Computed values

With DD-PBE0 on HSE06 geometries, we obtain for Ni_Hf in tetragonal hafnium(IV) silicate (space group I4_1/amd) (charge 0, spin 1, about C1 symmetry, nucleus: Ni with 6 O at 2.02 to 2.21 Å, part of the defect and with the most spin) (remark: transition-metal guests' couplings missed their lab check; the orbital term is left out, and may be large) a dipolar hyperfine parameter T for ⁶¹Ni (A∥ = A_iso + 2T) of 3.07 MHz. With HSE06, we obtain for Ni_Al in wurtzite aluminium nitride (charge +1, spin 1, about C3v symmetry, nucleus: Ni with 4 N at 1.89 to 1.93 Å, part of the defect and with the most spin) (remark: transition-metal guests' couplings missed their lab check; may be spin-contaminated; the orbital term is left out, and may be large) a dipolar hyperfine parameter T for ⁶¹Ni (A∥ = A_iso + 2T) of 27.0 MHz. Calculations on Ni_Al in sapphire (aluminum(III) oxide) (charge -2, spin 1/2, about C1 symmetry, nucleus: Ni with 4 O at 1.97 to 2.24 Å, part of the defect and with the most spin) with r2SCAN on HSE06 geometries (remark: transition-metal guests' couplings missed their lab check; the orbital term is left out, and may be large) yield a dipolar hyperfine parameter T for ⁶¹Ni (A∥ = A_iso + 2T) of -88.3 MHz. Calculations on Ni_Mg in B1 magnesium monoxide (charge +1, spin 1/2, about D4h symmetry, nucleus: Ni with 6 O at 1.94 to 2.13 Å, part of the defect and with the most spin) with HSE06 (remark: transition-metal guests' couplings missed their lab check; the orbital term is left out, and may be large) yield a dipolar hyperfine parameter T for ⁶¹Ni (A∥ = A_iso + 2T) of -69.3 MHz.